According to DFT-PBEsol, a 2D sheet of FeMnBr$_4$ (lattice fixed to that of MnFeCl$_4$) has a total DOS at the Fermi energy of 0.786 states/eV per atom, a near-E$_F$ spin polarization of -99.76 % and a maximum site-projected spin moment of 4.274 μ_B. At the PET-MAD-S 1.6 (machine-learned potential) level, Ge2Si3 (C2/m) (+2% biaxial strain in the (001) plane) shows a strain energy of 7.994 meV atom⁻¹ and a mean in-plane stress (negative in compression) of 2.937 GPa. According to DFT-r2SCAN, Ba$_3$BPO$_3$ (P6$_3$/mmc) has a static relative permittivity of 14.8. At the DFT-PBEsol level, Mg$_3$PbS$_4$ (R3m) (under 1.5 GPa pressure) shows a relative volume variation of -2.787 %. At the SevenNet-l3i5 (machine-learned potential) level, Pt$_3$CoGe$_4$ (Pm) (biaxially strained by +2.25% in the (001) plane) shows a strain energy of 6.095 meV atom⁻¹ and a mean in-plane stress (negative in compression) of 2.628 GPa. According to DFT-r2SCAN, CdPbSe$_2$ (R$\bar{3}$m) (biaxially strained by -1.5% in the (0001) plane) has a strain perpendicular to the (0001) plane of 1.474 %. At the DFT-PBE level, lutetium orthotantalate (LuTaO$_4$) (P$\bar{4}$m2) (remark: doubtful) shows a nearest-neighbor distance averaged over all atoms of 2.062 Å. According to DFT-PBE, Nb2NiSn2 (Cmce) has an a of 5.760 Å, a b-axis length of 18.82 Å and a unit-cell parameter c of 7.219 Å. According to PBE+U, VTi$_2$LiF$_{11}$ (C2/m) has a maximum site-projected spin moment of 2.560 μ_B. At the rev-vdW-DF2 level, hcp palladium (biaxially strained by +1% in the (10$\bar{1}$0) plane) shows a density of electronic states g(E) within roughly 0.2 eV on either side of the Fermi level of 2.375 states/eV per atom, a Fermi velocity averaged over the Fermi surface of 2.456 10⁵ m/s and a mean in-plane stress (negative in compression) of 2.270 GPa. At the DFT-PBE level, Ta$_5$N$_6$ (P6$_3$/mcm) (under uniaxial strain of -0.5% in the [11$\bar{2}$0] direction) shows an a of 5.217 Å, a unit-cell parameter c of 10.46 Å, a mass density of 13.36 g cm⁻³, a nearest-neighbor distance averaged over all atoms of 2.152 Å, a min. N–1NN distance of 2.138 Å and a largest N–ligand distance in the first coordination shell of 2.206 Å. Experiment gives unstrained Ta5N6 (hexagonal, P63/mcm) a = 5.16, c = 10.27 Å (X-ray and neutron diffraction). According to DFT-r2SCAN, TiNb$_3$O$_8$ (C222) has a theoretical band gap of 0.00 eV. At the PET-OMat-S (machine-learned potential) level, CrVO4-type iron(III) phosphate (biaxially strained by +1% in the (001) plane) shows a strain energy of 1.888 meV atom⁻¹ and a mean in-plane stress (negative in compression) of 2.640 GPa. At the optB88-vdW level, IrRuGeSi (P4mm) ((001) biaxial strain, ε$_∥$ = +1%, ε$_⊥$ = 0) shows a density of electronic states g(E) within roughly 0.2 eV on either side of the Fermi level of 0.587 states/eV per atom, a Fermi velocity averaged over the Fermi surface of 4.132 10⁵ m/s, a strain energy of 4.147 meV atom⁻¹ and a mean in-plane stress (negative in compression) of 4.248 GPa. According to PBE+D3(BJ), AlB$_3$N$_4$ (Pmm2) has a largest B–ligand distance in the first coordination shell of 1.583 Å. According to DFT-PBEsol, CoIr (R$\bar{3}$m) (under uniaxial strain of -2.4% in the [0001] direction) has an average lateral strain of 0.468 %.